Crystal, System, Method, Remark, Principal ¹⁴N hyperfine value (smallest in size) [MHz], Principal ¹⁴N hyperfine value (middle in size) [MHz], Principal ¹⁴N hyperfine value (largest in size) [MHz], Core-polarization part of the isotropic ¹⁴N hyperfine coupling [MHz]
w-aluminum nitride, "Si–Ge defect pair (SiAl–GeAl), charge -1, spin 1/2, about Cs symmetry, nucleus: N with 4 Al at 1.87 to 1.91 Å, 3.39 Å from the atom with the most spin, mean of 2 alike", HSE06, this charge is never the stable one, 9.01, 9.06, 12.2, -0.73